Calculated properties

Pd3 S2 Sn2 [R-3m] by DFT (r2SCAN) -> magnetic moment per atom 0.0 Bohr magnetons per atom
Hf1 La2 Ni1 O6 [P2_1/c] by DFT (r2SCAN) -> shear modulus 72 GPa, Young's modulus (Y) 187 GPa
Ba2Mg4Cu6Si3 [R-3m] by DFT (r2SCAN) -> shear modulus 30 GPa, Young's modulus (Y) 73 GPa
Ba4NiO5 [I4/m] by DFT (r2SCAN) -> calculated energy band gap 1.8 eV
Bi1 Pr4 Pt2 Y1 [I4/mcm] by DFT (r2SCAN) -> mean atomic volume 29 Å³/atom
La2 Mn3 O9 [P-3c1] by DFT (r2SCAN) -> maximum magnetic moment on an individual atom 2.39 μ_B, volume magnetization μ_0M 0.00 T, energy change from FM to the most stable non-FM ordering -74 meV per magnetic atom
Br2 Si1 Sr8 Te5 [I4/mmm] by r2SCAN+rVV10 -> formation energy -1.8 eV/atom
C2 Nb1 W1 [P6_3/mmc] by DFT (r2SCAN) -> calculated density 11.49 g/cm^3, atomisation energy per atom 7.67 eV/atom, density of states at the Fermi energy 0.279 per eV per atom
titanyl sulfate [Pnma] by hybrid DFT (HSE06) -> calculated energy band gap 4.9 eV
Rh1 Si1 Te1 [Pbca] by r2SCAN+rVV10 -> calculated energy band gap 0.3 eV
α-manganese sulfide by hybrid DFT (HSE06) -> maximum magnetic moment on an individual atom 4.43 μ_B, volume magnetization μ_0M 0.00 T, energy change from FM to the most stable non-FM ordering -74 meV per magnetic atom [measured: ordered moment = 5 μB (α, for Mn, 4.2 K)]
Co2 Pd1 [I4/mmm] by DFT (r2SCAN) -> formation energy 0.1 eV/atom
Pd4 Sb1 [R-3m] by DFT (r2SCAN) -> calculated density 11.40 g/cm^3, ΔE vs. competing phases 34 meV/atom, atomisation energy per atom 4.11 eV/atom, density of states at the Fermi energy 0.42 per eV per atom
HfZr2Al12C12 [P-31m] by DFT (r2SCAN) -> magnetic moment per atom 0.0 Bohr magnetons per atom
Be13 C5 N2 [C2] by r2SCANh -> magnetic moment per atom 0.0 Bohr magnetons per atom
MnTa3O6 [Immm] by DFT (r2SCAN) -> maximum magnetic moment on an individual atom 4.26 μ_B, volume magnetization μ_0M 0.00 T, unsigned degree of spin polarisation at E_F 0.00 %, energy change from FM to the most stable non-FM ordering -11 meV per magnetic atom
Ni3Ru2Al6 [P-3m1] by DFT (r2SCAN) -> bulk elastic modulus 172 GPa
Sr12AuTa7O32 [P1] by hybrid DFT (HSE06) -> formation energy -2.8 eV/atom
Ga1 Ge5 Pt3 [Imm2] by DFT (r2SCAN) -> formation energy -0.4 eV/atom
Ge7 Hf10(20-21) surface [P-31m] by DFT (r2SCAN) -> surface energy per unit area 1.9 J/m^2
Lu2MgZrS6 [C2/m] by DFT (r2SCAN) -> mean atomic volume 23 Å³/atom
La2 Mg1 O6 Zr1 [P2_1/c] by DFT (r2SCAN) -> shear modulus 77 GPa, Young's modulus (Y) 197 GPa
Bi4 Cs1 In1 Zr3 [P6/mmm] by r2SCAN+rVV10 -> shear modulus 12 GPa, Young's modulus (Y) 32 GPa
In4 Mg2 Zr1 [I4/mmm] by r2SCAN+rVV10 -> magnetic moment per atom 0.0 Bohr magnetons per atom
strontium peroxide [P3_121] by hybrid DFT (HSE06) -> calculated min. direct gap 5.64 eV
K1 La2 Te3 [Immm] by r2SCAN+rVV10 -> bulk elastic modulus 42 GPa
C32 Cs4 Rb2 Te9 [Pmm2] by r2SCAN+rVV10 -> mean atomic volume 21 Å³/atom
Ge3 O16 Pb1 Zn8 [P2], Zn-site Li by r2SCAN, against HSE06's band edges -> donor energy level below the bottom of the conduction band 2.33 eV, E_A − E_V 0.65 eV, min(E_T − E_V, E_C − E_T) for the deepest defect level 0.65 eV
Hf1 Nb4 O8 [P6_3/mmc] by DFT (r2SCAN) -> mean atomic volume 12 Å³/atom
B4 Si2 Ta2 Ti1 [Immm] by DFT (r2SCAN) -> formation energy -0.7 eV/atom
Li1 P3 Si2 [Cmc2_1] by DFT (r2SCAN) -> formation energy -0.4 eV/atom
Zn2BeSe3 [Cc] by DD-r2SCANH with spin-orbit coupling -> calculated energy band gap 3.5 eV